{"formula": "Nb6PtAl", "sg": "#200", "xc": "r2SCAN", "crystallographic density Dx [g/cm³]": 9.34, "E_compound − E_competing phases [meV per atom]": 16, "atomization energy per atom [eV atom⁻¹]": 6.32, "total DOS at the Fermi energy [per eV per atom]": 1.33}
{"formula": "InSi2P", "sg": "#29", "xc": "r2SCAN+rVV10", "crystallographic density Dx [g/cm³]": 3.73, "E_compound − E_competing phases [meV per atom]": 43, "atomization energy per atom [eV atom⁻¹]": 4.09}
{"formula": "KCaLa(O2)F4", "sg": "#8", "xc": "PBEsol", "crystallographic density Dx [g/cm³]": 3.75, "E_compound − E_competing phases [meV per atom]": 119}
{"formula": "KSrSi2O6", "sg": "#225", "xc": "r2SCAN", "crystallographic density Dx [g/cm³]": 4.76, "E_compound − E_competing phases [meV per atom]": 398, "atomization energy per atom [eV atom⁻¹]": 5.37, "total DOS at the Fermi energy [per eV per atom]": 0.38}